Simulation summary

Calculations on an isolated Mo adatom on a pseudomorphic Pd monolayer on Cu(111) with r2SCAN+rVV10 (remark: not checked against measurements; the search for paths was incomplete; a lower site may have been missed; the adatom is metastable, as it's lower once it enters or rearranges the surface; it may sink or react before it hops; a saddle lies slightly off the traced path; the adatom is partly embedded, or the surface buckles under it; functionals disagree on its spin; the added element's arrangement is assumed) yield a lowest hopping diffusion barrier of 0.098 eV and an Ea (exchange mechanism, adatom with surface atom) of 0.253 eV.

With rev-vdW-DF2, we obtain for In on graphene (one adsorbed atom) (remark: the same calculation in r2SCAN+rVV10 missed its lab check on barriers) a lowest hopping diffusion barrier of 0.059 eV.

With DFT-PBEsol, we obtain for an isolated Ru adatom on Ru(0001) with in-surface Pb at a concentration of 1/4 ML (remark: not checked against measurements; the adatom is metastable, as it's lower once it enters or rearranges the surface; the added element's arrangement is assumed) a lowest hopping diffusion barrier of 1.149 eV and an Ea (exchange mechanism, adatom with surface atom) of 1.393 eV.

Calculations on an Ag adatom on Mo(110) with RPBE (remark: the same calculation in r2SCAN+rVV10 missed its lab check on barriers) yield a lowest hopping diffusion barrier of 0.136 eV.